Simulation summary

Calculations on Ni1 Pd1 Rh4 (space group #123) with DFT-r2SCAN yield a magnetic ordering (Curie) temperature of 365 K, a magnetic transition temperature (MFA) of 609 K, an asymptotic Curie temperature of 504 K and a bandwidth of spin-wave excitations of 681 meV. With DFT-r2SCAN, we obtain for ordered Sr0.5Ca2.5Mg2 (space group #123) an ε_1 at 633 nm of -6.8 and an imaginary relative permittivity (2nk) at 633 nm of 7.6. With DFT-r2SCAN, we obtain for Au2 Ir1 La3 Mg3 (space group #189) an electron occupation of the 5d subshell per lanthanum atom of 2.4, an occupied La 5d band center relative to the Fermi level of -2.16 eV, an electron occupation of the 4f subshell per lanthanum atom of 0.2, an occupied La 4f band center relative to the Fermi level of -1.76 eV, an electron occupation of the 5d subshell per iridium atom of 8.4 and an occupied Ir 5d band center relative to the Fermi level of -2.38 eV. With DFT-r2SCAN, we obtain for ordered Sr0.5Ca0.5O2 (space group #12) a bulk modulus K of 79 GPa. Calculations on Br1 Pu1 Se1 (space group #59) with r2SCAN+rVV10 yield a magnitude of the spin contribution to the plutonium magnetic moment in the presence of SOC of 4.63 μ_B. Calculations on Ag2 F6 Se1 (space group #136) with r2SCAN shifted to the HSE06 gap yield an absorption threshold for vertical transitions at α = 1 μm⁻¹ of 4.53 eV, a computed onset energy in excess of the band gap E_g of 0.35 eV, an absorption threshold for vertical transitions at α = 10 μm⁻¹ of 4.56 eV, an α_dir(589 nm) of 0.00 per μm and a theoretical maximum power conversion efficiency of a 0.5 μm thick solar cell from direct absorption of 0.0 %. Calculations on Al1 Au2 Hf1 (space group #225) with DFT-r2SCAN yield a volume-normalized absorption cross section of a small nanosphere in water (400–700 nm) of 17 μm²/μm³ and a volume-normalized absorption cross section of a small nanosphere in water (700–1350 nm) of 5.5 μm²/μm³. Calculations on Br8 Ga2 In1 Tl1 (space group #119) with r2SCAN+rVV10 yield an electron effective mass m* of 0.69 m0. With r2SCAN+U, we obtain for B1 Ba4 Mn3 O10 (space group #38) a V_zz(B) of 2.54 ×10²¹ V/m², a B quadrupolar asymmetry parameter η_Q of 0.25, a magnitude of C_Q(B) of 2.50 MHz and a highest B NQR frequency of 1.26 MHz. With DFT-r2SCAN, we obtain for ordered LaPd2Sn1.5Si0.5 (space group #115) a computed band-gap energy (incl. SOC) of 0.00 eV. With DFT-r2SCAN, we obtain for MgAl5 (space group P-6m2) an interband ε_2 at 0.5 eV of 256, an interband ε_2 at 0.75 eV of 129, an interband ε_2 at 1 eV of 87, an interband ε_2 at 1.25 eV of 73, an interband ε_2 at 1.5 eV of 35 and an interband ε_2 at 2 eV of 16. Calculations on Cl6 La1 Rb2 Tl1 (space group #14) with r2SCAN+rVV10 yield a computed VBM–CBM gap of 4.48 eV.